Computed values

DFT (r2SCAN) run on ZrGa2Al (P4/mmm) finished: worst-axis resistivity scaling figure of merit ρ0 × λ = 10.4 ×10⁻¹⁶ Ω m²
r²SCAN+U run on NiGa2VO6 (C2/c) finished: electron density-of-states effective mass = 8.2 m0, effective conduction band density of states (300 K) = 5.9e+20 cm⁻³, energy separation to the next conduction band of the same spin = 0.05 eV, mdh* = 18 m0, Nv at 300 K = 1.9e+21 cm⁻³, spacing between the uppermost valence band and the next one of like spin = 0.11 eV
r²SCAN+rVV10 run on MgSb2F8 (C2/m) finished: effective mass of electrons = 1.20 m0
DFT (r2SCAN) run on AuNi3Si4Y2 (P-4m2, tetragonal) finished: Vzz at the Y nucleus = 2.72 ×10²¹ V/m², Y-site field-gradient asymmetry parameter = 0.31
DFT (r2SCAN) run on La3HfP5 (P63/mcm) finished: DOS(EF) = 0.24 per eV per atom
DFT (r2SCAN) run on Y2MgZn4Al3 (P-4m2) finished: worst-axis resistivity scaling figure of merit ρ0 × λ = 16.1 ×10⁻¹⁶ Ω m²
r²SCAN+rVV10 run on NaLiPo (Pnma) finished: me*[100] = 0.15 m0, electron effective mass along b = 0.16 m0, electron effective mass along the c axis = 0.16 m0
DFT (r2SCAN) run on Pu2Ti2O5Se2 (I4/mmm) finished: ε′(633 nm) = 6.2, imaginary part of the dielectric function at 633 nm = 2.6
hybrid DFT (HSE06) run on AgIn2AsSe2 (I-4m2) finished: calculated band gap = 0.54 eV
DFT (r2SCAN) run on Ba2RuO2Se2 (C2/m) finished: ΔEf = -1.90 eV/atom
r²SCAN shifted to the HSE06 gap run on Am2Cs2O7Ra (I4/mmm, tetragonal) finished: photon energy hν at the 1 per micron onset of direct absorption = 2.80 eV, calculated absorption onset relative to the band gap = 0.04 eV, photon energy hν at the 10 per micron onset of direct absorption = 3.78 eV, α_dir(589 nm) = 0.00 per μm, maximum theoretical PV efficiency for a 0.5-micrometer-thick absorber (direct absorption only) = 6.6 %
DFT (r2SCAN) run on Tl2ZnPdF6 (P4/mmm) finished: effective mass of electrons = 13.00 m0
r²SCAN+U run on O8PuRb3V2 (P-3m1, trigonal) finished: net magnetization = 0.23 T
DFT (r2SCAN) run on CuSb2 (Pnnm, orthorhombic) finished: hyperbolic spectral bandwidth Δ(ħω) = 0.00 eV, mean ε2 over 800–2500 nm (interband only, no Drude term) = 47
r²SCAN+U+rVV10 run on Cl6Rb2V (Immm, orthorhombic) finished: on-site magnetic moment m_V = 0.97 μB
DFT (r2SCAN) run on Ti5GeSb2 (I4/mcm) finished: imaginary part of the interband dielectric function at 3 eV = 13, imaginary part of the interband dielectric function at 5 eV = 10
DFT (r2SCAN) run on Ga2In2Sr3 (C2/m, monoclinic) finished: ε′(633 nm) = -0.80, imaginary part of the dielectric function at 633 nm = 18
DFT (r2SCAN) run on CrRh7 (Fm-3m, cubic) finished: mean Bader charge on chromium atoms = 1.04 e, mean Bader charge on rhodium atoms = -0.15 e
DFT (r2SCAN) run on BaSi2O5 (Pnma) finished: 44 component of the elastic stiffness tensor in Voigt notation = 19.5 GPa, 55 component of the elastic stiffness tensor in Voigt notation = 26.8 GPa, 66 component of the elastic stiffness tensor in Voigt notation = 0.9 GPa
r²SCAN + spin-orbit coupling run on BaCuTaSe4 (P21/m) finished: energy separation of the spin-split valence bands = 0.00 meV, valence-band spin-splitting coefficient α = 0.00 eV Å, magnitude of the conduction-band spin splitting = 0.00 meV, SOC-induced spin-splitting parameter α (conduction band) = 0.00 eV Å
DFT (r2SCAN) run on C3Hf4Sb3Ti2 (C2/c, monoclinic) finished: worst-axis resistivity scaling figure of merit ρ0 × λ = 25.3 ×10⁻¹⁶ Ω m²
DFT (r2SCAN) run on Co2Al3Si (Fd-3m) finished: partial DOS of Co 3d states at EF per eV and Co atom = 0.37, partial DOS of Al 3p states at EF per eV and Al atom = 0.092, partial DOS of Si 3p states at EF per eV and Si atom = 0.15
r²SCAN+rVV10 run on Cl6Na2SbTl (R3, rhombohedral) finished: shear modulus of elasticity = 5.3 GPa, tensile modulus = 14.6 GPa, Poisson ratio = 0.38, mass per unit volume = 3.49 g/cm³, B = 20.2 GPa, universal anisotropy = 1.0
r²SCAN+U run on Ca2GaMoO6 (P2_1/c, monoclinic) finished: spin splitting between the valence band edges = 1.76 eV, energy of the other spin channel's band edge above the conduction band minimum = 0.56 eV
DFT (r2SCAN) run on Ir3La2MnSb4 (P-4m2, tetragonal) finished: ΔEf = -0.76 eV/atom
r²SCAN+rVV10 run on NaLiBr2 (I-42d) finished: ab-plane hole mass = 3.3 m0, c-axis hole effective mass = 2.7 m0
r²SCAN+rVV10 run on Ag2GeS2Te (Imm2, orthorhombic) finished: mean Bader atomic volume of silver = 22.6 Å³, mean Bader atomic volume of germanium = 16.4 Å³, mean Bader atomic volume of tellurium = 36.4 Å³, mean Bader atomic volume of sulfur = 25.5 Å³
r²SCAN + spin-orbit coupling run on Cl6H5O2Sb (C2/c, monoclinic) finished: energy separation of the spin-split valence bands = 0.00 meV, valence-band spin-splitting coefficient α = 0.00 eV Å, magnitude of the conduction-band spin splitting = 0.00 meV, SOC-induced spin-splitting parameter α (conduction band) = 0.00 eV Å
DFT (r2SCAN) run on Mg2Zr (C2/m, monoclinic) finished: hyperbolic spectral bandwidth Δ(ħω) = 0.00 eV, mean ε2 over 800–2500 nm (interband only, no Drude term) = 42
DFT (r2SCAN) run on ordered Zr0.75Ti0.25Zn2 (R3m, rhombohedral) finished: V/N = 16.1 A^3/atom
DFT (r2SCAN) run on InMoZr6 (R-3, rhombohedral) finished: ħω_p = 2.54 eV, Fermi-surface rms average of vF = 2.39 ×10⁵ m/s, ρλ = 19.6 ×10⁻¹⁶ Ω m², min. plasma freq. = 2.30 eV, Drude plasma energy (maximum over directions) = 2.66 eV, product of resistivity and electron mean free path along the most favourable axis = 18.7 ×10⁻¹⁶ Ω m²
r²SCAN+rVV10 run on Ag2KSe6Y3 (C2/m, monoclinic) finished: nearest-neighbour bond length d(Ag–Se) = 2.78 Å, nearest-neighbour bond length d(Y–Se) = 2.80 Å, nearest-neighbour bond length d(K–Se) = 3.05 Å